Relaxed structures from a DFT study of the etch step *HfF4 + *O + HF(g) + H2O(g) → *HfF4-F + *O-H + H2O(g) (HF splitting its H-F bond over HfF4 and O, with H2O as the proton's relay) on fluorinated monoclinic HfO2(-111), with 18.3 F per nm²

They can include metastable forms and reference structures, such as a clean host or a free molecule. Learned potentials proposed many of the starting structures, and made any amorphous part.

A slab (F49HHf36O48), relaxed in r2SCAN+rVV10 with the first 48 atoms held:
134
Lattice="11.8704 0 0 -4.9449 11.0328 0 0 0 27.5" pbc="T T F"
F 9.338 1.95 6.002
F 3.736 5.632 6
F -1.868 9.308 6
F 6.496 1.331 6.55
F 0.893 5.012 6.549
F 7.156 8.689 6.55
F 2.478 2.904 6.79
F 8.741 6.584 6.793
F 3.136 10.257 6.793
F -0.059 2.375 6.91
F 6.208 6.051 6.912
F 0.603 9.726 6.913
F 7.902 3.656 7.112
F 2.297 7.333 7.113
F -3.308 11.009 7.113
F 10.588 0.273 7.436
F 4.982 3.952 7.436
F -0.624 7.63 7.437
O 4.238 0.622 7.831
Hf 9.644 2.478 7.787
O -1.368 4.301 7.831
Hf 4.039 6.155 7.787
O 4.898 7.978 7.832
Hf -1.566 9.832 7.786
Hf 6.326 0.195 8.047
Hf 0.721 3.875 8.045
Hf 6.986 7.552 8.046
Hf 3.796 2.488 8.232
Hf -1.809 6.166 8.234
Hf 4.457 9.844 8.233
F 8.348 0.873 8.5
F 2.743 4.551 8.499
F -2.862 8.229 8.502
Hf 0.484 0.349 8.714
Hf 6.749 4.027 8.713
Hf 1.143 7.705 8.713
F 1.806 2.053 8.871
O 5.873 2.157 8.941
F 8.072 5.729 8.873
O 0.267 5.835 8.941
F 2.467 9.407 8.875
O 6.533 9.512 8.942
O -0.677 2.062 9.205
O 5.588 5.74 9.205
O -0.017 9.419 9.206
O 8.494 3.226 9.455
O 2.889 6.904 9.455
O -2.716 10.583 9.456
O 3.826 2.918 10.156
O -1.808 6.602 10.181
O 4.473 10.24 10.183
O 6.627 0.179 10.471
O 0.972 3.895 10.478
O 7.274 7.563 10.526
O 0.205 0.235 10.814
O 6.469 3.917 10.822
O 0.867 7.618 10.803
Hf 5.541 1.949 11.05
Hf -0.137 5.665 11.104
Hf 6.184 9.328 11.102
O 4.228 0.408 11.192
Hf -0.302 2.319 11.305
O -1.422 4.101 11.293
Hf 5.966 5.981 11.308
O 4.879 7.768 11.3
Hf 0.369 9.656 11.288
O 9.624 1.67 11.536
Hf 8.517 3.449 11.526
O 4.021 5.342 11.529
Hf 2.927 7.147 11.493
Hf -2.669 10.847 11.512
O -1.572 9.053 11.551
Hf 8.35 0.115 11.731
Hf 2.724 3.805 11.684
Hf -2.849 7.486 11.771
O 1.723 1.855 11.934
O 8.015 5.508 12.008
O 2.425 9.17 12.021
O 7.221 1.882 12.338
O 1.617 5.633 12.301
O -3.924 9.283 12.388
O 4.405 2.732 12.626
O -1.172 6.553 12.671
O 5.118 10.207 12.652
H 4.08 1.929 13.065
O -0.255 2.654 13.343
O 5.943 6.15 13.366
O 0.422 9.946 13.351
O 2.883 0.359 13.549
O 3.255 7.296 13.623
O 8.766 3.632 13.656
O 2.27 3.672 13.712
O 3.029 10.939 13.839
O 8.554 7.244 13.911
F 0.23 0.06 13.961
Hf 1.505 1.861 14.081
Hf 7.664 5.367 14.079
Hf 2.127 9.084 14.109
F 0.792 7.369 14.191
F 6.135 8.498 14.325
F 6.334 3.649 14.417
F -0.114 5.03 14.468
F 5.51 1.301 14.557
Hf 2.038 5.523 14.566
Hf 5.109 10.617 14.581
Hf -1.268 6.959 14.681
O 9.725 1.468 14.803
Hf 7.617 1.85 14.821
O -1.68 8.896 14.789
Hf -3.759 9.191 14.827
O 4.08 5.035 15.034
Hf -0.755 10.671 14.991
Hf -1.375 3.329 15.085
Hf 4.813 6.922 15.088
F 3.905 9.112 15.334
F 9.426 5.398 15.35
F 3.094 2.105 15.53
F 0.324 2.118 15.694
F 0.974 9.554 15.71
F 6.592 5.809 15.755
F -2.876 10.78 15.793
Hf 4.638 3.321 15.869
F 2.744 6.969 15.917
F 6.462 10.147 16.016
F 8.579 3.196 16.05
F 7.795 0.524 16.217
F 1.716 4.517 16.153
F 8.111 8.072 16.344
F -0.4 6.879 16.375
F 6.334 2.536 16.509
F 4.47 0.414 16.73
F -0.959 3.883 16.836
F 5.181 7.527 16.838
F 4.289 3.877 17.596
